Computed values

MoTi2S2Se4 (P3m1) was studied in vdW-DF-cx (remark: doubtful: it includes the strain energy of another functional's geometry), where its E_form equals -1.07 eV/atom. BS (boron monosulfide) (P6_3mc) was studied in RPA@r²SCAN, where its E_form equals 0.41 eV/atom. Ni6PdCo2Fe3 (Pmm2) was studied in DFT-HSE06, where its E_form equals -0.24 eV/atom. Within DFT-r2SCAN, SnTi2Cd2O8 (C2/m) is found to have an E_form of -2.35 eV/atom. Within DFT-r2SCAN, Cu3PtMg4 (P4/mmm) is found to have an E_form of -0.29 eV/atom. Within DFT (LDA), TaF3Cl (Pm-3m) is found to have an E_form of -2.42 eV/atom. Within DFT-HSE06, Al2PdRhFe2Ti2 (P-4m2) (remark: doubtful: it includes the strain energy of another functional's geometry) is found to have an E_form of -0.61 eV/atom. Within DFT-PBEsol, Pb7SSe5Te (R3m) is found to have an E_form of -0.51 eV/atom. Within RPA@r²SCAN, In4Bi (P-3m1) (remark: doubtful: it includes the strain energy of another functional's geometry) is found to have an E_form of 0.03 eV/atom. Bi2SnHg (I-42d) was studied in DFT-PBEsol, where its E_form equals 0.13 eV/atom. Within DFT-PBEsol, In4NAsSb2 (P3m1) is found to have an E_form of 0.15 eV/atom. Within DFT-PBEsol, SrBa2P2O8 (R-3m) is found to have an E_form of -3.01 eV/atom. Within DFT-PBEsol, half-Heusler BiNiEr is found to have an E_form of -0.64 eV/atom. SnPbTe2 (P1) was studied in N12 (remark: doubtful: it includes the strain energy of another functional's geometry), where its E_form equals -0.26 eV/atom. Within RPA@PBEsol, Mn7Ni (Im-3m) (remark: doubtful: it includes the strain energy of another functional's geometry) is found to have an E_form of 0.17 eV/atom. Al4GaBAs6 (P3m1) was studied in DFT-PBEsol, where its E_form equals -0.23 eV/atom. MoNbB (Cmcm) was studied in BEEF-vdW (remark: doubtful: it includes the strain energy of another functional's geometry), where its E_form equals -0.53 eV/atom. Within DFT-r2SCAN, NbZrCAs (P-3m1) (ordered P-3m1 structure with 15% unlike-atom pairs) is found to have an E_form of -0.98 eV/atom. Within DFT-HSE06, TaLaPb2O6 (C2/m) is found to have an E_form of -2.38 eV/atom. CuScSeTe (R3m) was studied in PET-OMat-S+D3(BJ) (machine-learned potential), where its E_form equals -0.70 eV/atom. Within rMS-RPBEl, ordered ZrSe1.6Te0.4 (P3m1) (remark: doubtful: it includes the strain energy of another functional's geometry) is found to have an E_form of -1.23 eV/atom. ordered Sr0.5Ca1.5Ge3 (Pm) was studied in DFT-r2SCAN, where its E_form equals -0.38 eV/atom. Ag3NO3Se (R3c) was studied in MACE-MPA-0 (machine-learned potential), where its E_form equals -0.15 eV/atom. Ti5TeS3 (Cm) was studied in SCAN+rVV10 (remark: doubtful: it includes the strain energy of another functional's geometry), where its E_form equals -1.28 eV/atom. TlSiTe3 (C2/m) was studied in rev-vdW-DF2, where its E_form equals -0.03 eV/atom. Within DFT-r2SCAN, Mn6C2O (P-42_1m) is found to have an E_form of -0.34 eV/atom. Within r²SCAN-L, Cu2RhTi (I4/mmm) (remark: doubtful: it includes the strain energy of another functional's geometry) is found to have an E_form of -0.37 eV/atom. Within r²SCAN+rVV10, B4NP2Sb (P3m1) (remark: doubtful: it includes the strain energy of another functional's geometry) is found to have an E_form of 0.11 eV/atom. SrCaS4 (C2/m) was studied in PBEsol+D3(BJ) (remark: doubtful: it includes the strain energy of another functional's geometry), where its E_form equals -1.50 eV/atom. Within MACE-MPA-0 (machine-learned potential), VNi5 (C2/m) is found to have an E_form of -0.16 eV/atom. Within rVV10, Ga4Co2Sc (R-3m) (remark: doubtful: it includes the strain energy of another functional's geometry) is found to have an E_form of -0.32 eV/atom. Within DFT-r2SCAN, Ge5SnSe4Te2 (Pmm2) is found to have an E_form of 0.07 eV/atom.